clean Ru(0001), reaction HfCp(OMe)3 → Hf(C5H5)(OMe)2* + OMe* (HfCp(OMe)3 = (cyclopentadienyl)trimethoxohafnium), 1.01 nm² cell, gas at 10 Pa by transition-state theory on optB88-vdW//r2SCAN+rVV10 (remark: r2SCAN+rVV10 missed its lab check on sticking probabilities; the product can fall back, so it assumes a further step that takes 1 s; with estimated vibrations) → log10 of the net rate per site in s⁻¹, ignoring competing reactions (150 °C) -0.9, log10 of the net rate per site in s⁻¹, ignoring competing reactions (250 °C) -0.8, log10 of the net rate per site in s⁻¹, ignoring competing reactions (350 °C) -0.9, log10 of the net rate per site in s⁻¹, ignoring competing reactions (450 °C) -2.8
uncovered (111) face of CoSi2 with a terminal silicon–cobalt–silicon trilayer, I atom (bonded to Si, and to Co of the surface) of intact adsorbed SiH2I2, coverage 0.91 per nm² by r2SCAN on r2SCAN+rVV10 geometries (remark: at best metastable, as a reacted form is lower) → Bader charge of I (ground state) -0.36 e, Bader charge of I (with the core hole, counting its charge) -0.01 e, adsorbate's gain of Bader electrons with the core hole (which overstates the charge transfer) 0.70
TiN(111) having a complete layer of O at the next N positions with H on one O in three, as against amorphous SiO2 with 4.1 OH/nm², initial uptake of HfCl4 after the inhibitor bis(dimethylamino)dimethylsilane (100 Pa; a full layer wherever it stays), precursor at 10 Pa by transition-state theory on optB88-vdW//r2SCAN+rVV10 (no better than guessing on published processes) (remark: r2SCAN+rVV10 missed its lab check on sticking probabilities; first steps on ideal surfaces, not a film's selectivity; one patch of a glass that a learned potential made; the slab has a lower form; this approach missed its lab check on selectivity; uptake on SiO2 is rough; uptake on oxidised TiN is rough) → log10 of the uptake rate on oxidised TiN over that on SiO2 (150 °C) 0.0, log10 of the uptake rate on oxidised TiN over that on SiO2 (250 °C) 0.4, log10 of the uptake rate on oxidised TiN over that on SiO2 (350 °C) 0.9
gaseous Hf(OMe)4(PH3), name: tetramethoxo(phosphine)hafnium by ωB97M-V without VV10//ωB97X-D3(BJ) → dipole moment 1.90 D
H interstitial in low-density amorphous InGaZnO4 (5.53 g/cm³), mean over samples by r²SCAN (remark: a learned potential made the glass; not checked against measurements; the RPA puts such levels lower in energy; some of its traps are shallow in r2SCAN, and may ionise in a larger cell) → transition level below conduction band (+1/-1, between each charge's most stable site) -0.56 eV
OH-terminated amorphous SiO2 (4.1 OH nm⁻²), (2,4-dimethylpentadienyl)(ethylcyclopentadienyl)ruthenium adsorbed on a full inhibitor layer of butylphosphonic acid (bound by BuPO3H2 + OH* → PC4H10O3* + H2O; 3.4 per nm²), less one molecule per cell,, 1.45 nm² cell by r2SCAN+rVV10 (remark: not checked against measurements; one patch of a glass that a learned potential made; the slab has a lower form) → molecular adsorption energy (negative if bound) -0.91 eV
cubic titanium nitride (TiN) in Fm-3m, No. 225, in shear on (001) along [110], other stresses relaxed by r²SCAN → strain normal to the plane (at 21% shear strain) 2.0 %, strain normal to the plane (at 24.5% shear strain) 3.1 %, strain normal to the plane (at 28% shear strain) 4.6 %, strain normal to the plane (at 31.5% shear strain) 6.5 %
Si0.5Ge0.5(100)-(2×1):H (one H per dimer atom), etch step (*Si)2(*SiH)Ge(OH) + H2O(g) → (*Si)(*SiH)Ge(OH)2 + *SiH (H2O breaking the Ge-Si back bond), at the Ge that starts bonded to O at 1.81, Si at 2.40, Si at 2.42 and Si at 2.46 Å, whose 2.42 Å bond breaks, 1.22 nm² cell by RPBE//r2SCAN+rVV10 (remark: r2SCAN+rVV10 missed its lab check on barriers; one random arrangement of the alloy) → activation barrier (from the adsorbed state) 1.72 eV, transition-state energy (relative to the separated reactants) 1.71 eV, reverse barrier 0.98 eV
amorphous mixed oxide of indium, gallium and zinc in the atomic proportions 10:1:1, In atom (bonded to 6 O at 2.10 to 2.26 Å) (the lower in coupling of 2 such), defect-free, quenched sample 1 by r²SCAN (remark: such values missed their lab check, which had only other elements; a learned potential made the glass; the sign means little, as η is near 1) → quadrupole coupling C_Q of ¹¹⁵In 178 MHz, field-gradient asymmetry η 0.94
amorphous mixed oxide of indium, gallium and zinc in the atomic proportions 1:2:1, O atom (bonded to 3 Ga; 3.04 Å from the defect) at interstitial H (charge +1; as a hydroxyl; nearest metals Zn at 2.5 Å, Zn at 2.5 Å, Zn at 2.5 Å, Ga at 3.2 Å and Ga at 3.2 Å) by LAK on r2SCAN geometries (remark: such values missed their lab check; a learned potential made the glass) → quadrupole coupling C_Q of ¹⁷O 5.19 MHz
the second transition state in the aqueous cleavage of the Ge-O bond of GeCl(OH)2-OGeH3 (a cluster model of GeO2) by HF with H3O⁺, 3 further explicit waters, etchant at 1 mol/L, its parts already together, associative path; at this point: H transfer by B3LYP-D4/C-PCM → Ge-O distance (bond to the leaving group) 1.824 Å, magnitude of the imaginary frequency 480 cm-1
the gas-phase dissociation CH2FCH2F⁺ → CH2FCHF⁺ + H, parent molecule: 1,2-difluoroethane by ωB97M-V//ωB97X-D3(BJ) (remark: not checked against measurements) → dissociation energy at 0 K 1.33 eV
neutral aqueous hydrolysis of GeH2(OH)–SiH3 (a cluster mimicking SiGe) at the Ge–Si bond, 3 further explicit waters, in pure water, direct path with no adduct by PBE0-D3(BJ)/SMD//B3LYP-D4 (remark: this method missed its lab check; the change with temperature is unreliable; ωB97M-V's barriers for Ge and SiGe are far above those from measured etch rates) → log10 of the Eyring rate per bond in s⁻¹ (80 °C, in pure water) -12.3, log10 of the Eyring rate per bond in s⁻¹ (160 °C, in pure water) -9.1
solution-phase reaction SiH(NH2)2(NHSiH3) + H3PO4 → SiH3(NH2) + P(O)(OH)2(OSiH(NH2)2) with water as the solvent, undissociated molecules at 1 mol/L in pure water, no explicit solvent by ωB97M-V/SMD//B3LYP-D4 (remark: checked against only a few measurements) → Gibbs energy of reaction at 25 °C -59.0 kJ/mol, electronic energy of reaction -69.5 kJ/mol
monoclinic nickel gold silicide (Ni4Au2Si7) in C2/m, No. 12, r2SCAN structure, axes b < c < a by HSE → mean Fermi velocity 9.91 ×10⁵ m/s
polar Pca2₁ HfO2 containing Gd on 6.25% of cation sites together with compensating O-site vacancies on 1.56% of O sites, (001) film at -2% biaxial strain, one quasi-random Hf30Gd2O63 cell by GGA-PBEsol (remark: not checked against measurements; 4f levels left out) → computed band gap (counting any defect levels) 3.37 eV
Cl interstitial in amorphous In-Zn-O (In:Zn = 5:1), at a site where it rests at charge -1 as a chloride ion, with Cl bonded to In at 2.57 Å, In at 2.68 Å, In at 2.95 Å, Fermi level at the conduction band minimum, against ½Cl2 by r²SCAN (remark: a learned potential made the glass; not checked against measurements; one site in one model) → formation energy (charge -1) 0.08 eV
diamond cubic Si in Fd-3m, As on Si's site next to interstitial N, charge +1, spin 1/2, about C1 symmetry, nucleus: Si with 1 N at 1.74 Å and 3 Si at 2.29 to 2.63 Å, with the most spin by DD-PBE0 on HSE06 geometries (remark: this charge is never the stable one) → net spin on the atom (in its Voronoi cell) 0.377 electrons
gas-phase silylation reaction WBr5 + Si2H6 → W(SiH3)Br4 + SiH3Br by r2SCAN-D4//ωB97X-D3(BJ) (remark: not checked against measurements; strong spin-orbit coupling is left out) → reaction enthalpy at 298 K -5.3 kJ/mol
wurtzite AlN in P63mc, Cd on Al's site by HSE (remark: not checked against measurements) → highest stable charge 1 e, lowest stable charge -1 e
electron-attachment-induced cleavage of vapor-phase WO2I into neutral WOI and the atomic oxygen anion by PBE0-D3(BJ)//ωB97X-D3(BJ) (remark: not checked against measurements) → thermochemical threshold energy at 0 K 5.55 eV
a-SiC:H with 42 at.% H (modeled as Si40C44H60), reaction Si-Si + HF → Si-F + H-Si of one molecule with one Si-Si bond, at one 2.48 Å bond picked as typical, with the attacked Si bonded to 3 C and 1 Si, and the leaving Si to 3 C and 1 Si at angles of 99°, 107° and 110° to the bond by rev-vdW-DF2 on r2SCAN+rVV10 geometries (remark: barely checked against measurements; the glass is a bond-switching model; other bonds change too; probably about 0.2 eV too low, to judge by coupled cluster on molecules; the highest of 2 saddles) → transition-state energy (relative to the free gas and the empty glass) 1.80 eV, activation barrier (from the molecule's lowest state beside the bond) 2.14 eV
polar o-HfO2 co-doped on the cation sublattice with La (6.25%) and Mo (3.12%), stress-free, one quasi-random Hf29La2MoO64 cell, lowest unconstrained path found for polarization reversal in 32 formula units by DFT-LDA (remark: not checked against measurements) → switching barrier 35.5 meV per formula unit
isolated system of one neutral zirconium atom and one neutral bismuth atom, lowest electronic state found by scalar-relativistic r2SCAN → highest occupied orbital energy (1.4 Å apart) -4.16 eV, highest occupied orbital energy (1.5 Å apart) -3.88 eV, highest occupied orbital energy (1.6 Å apart) -3.42 eV, highest occupied orbital energy (1.8 Å apart) -4.06 eV, highest occupied orbital energy (2 Å apart) -3.82 eV, highest occupied orbital energy (2.2 Å apart) -4.46 eV
loss of one O atom from adsorbed MoOBr3 to the surface, forming MoBr3* and O*, on Si-terminated MoSi2(112) in the tetragonal phase by RPBE//rev-vdW-DF2 (remark: the saddle has no imaginary mode on a rigid slab; the saddle is mainly another motion than the bond's breaking; further bonds break past the saddle) → activation barrier from the adsorbed reactant 0.08 eV
B-substituted wurtzite GaN (4.17% cation-site substitution), (0001) film at -3% biaxial strain, one quasi-random Ga46B2N48 cell, uniform polarization reversal through the layered hexagonal structure by r²SCAN → spontaneous polarization (half the charge switched along c) 148.5 μC/cm²
a Si vacancy with added 2 H near the interface of Si3N4 on Si(001), 3.8 Å into the Si from interface 1 by HSE (remark: one site in one model; shallow levels aren't counted) → stable charge with the Fermi level at the VBM of Si 2 e, stable charge with the Fermi level at the CBM of Si -1 e
O interstitial in amorphous Ga-Zn-O (Ga:Zn = 1:1), at a site where it rests at charge 0 as a peroxide ion, with O bonded to Ga at 1.98 Å, Zn at 2.15 Å, and O bonded to Ga at 1.92 Å, Zn at 1.98 Å, Zn at 2.15 Å by DD-PBE0 (remark: a learned potential made the glass; not checked against measurements, and a related check on crystals missed; a single hole may be bound too weakly; one site in one model) → transition level below conduction band (0/-1) 1.25 eV, transition level below conduction band (-1/-2) 2.45 eV, transition level above valence band (0/-1) 2.98 eV, transition level above valence band (-1/-2) 1.79 eV
RhAl in Pm-3m, Ti on Al's site by PBEsol + defect scattering theory (remark: not checked against measurements) → residual resistivity in the dilute limit 10.5 μΩ cm per at.%
gas-phase reaction Fe(triaz)3 → Fe(triaz)2 + triaz, triaz: 1,3-diisopropyltriazenido by PBE0-D3(BJ) (remark: a ground state's spin is unsure) → shortest Fe-N distance to the leaving ligand in the reactant 1.932 Å, longest Fe-N distance to the leaving ligand in the reactant 1.952 Å, total Wiberg-Mayer bond order to the leaving ligand 0.95, Bader charge on the leaving ligand in the reactant -0.49 e, electronic dissociation energy to unrelaxed fragments 312 kJ/mol
amorphous In-Ga-Zn oxide (In:Ga:Zn = 4:1:1), O atom (bonded to 3 In; 2.56 Å from the defect) at interstitial H (charge +1; as a hydroxyl; nearest metals In at 2.7 Å, In at 2.7 Å, In at 2.8 Å, In at 3.0 Å and In at 3.1 Å) by LAK on r2SCAN geometries (remark: such values missed their lab check; a learned potential made the glass; the structure isn't a minimum in HSE06; includes a lasting rearrangement of the glass) → quadrupole coupling C_Q of ¹⁷O 4.44 MHz
near-interfacial V_In defect containing 2 added H atoms, a-HfO2 on a-In3GaZn2O8, 3.2 Å into the amorphous In3GaZn2O8 from interface 1 by r²SCAN (remark: one site in one model; includes a wider rearrangement of the stack; a broken-symmetry spin state; not checked against measurements) → binding energy (positive if bound) relative to 2 free H atoms (charge +2 before and after) 8.62 eV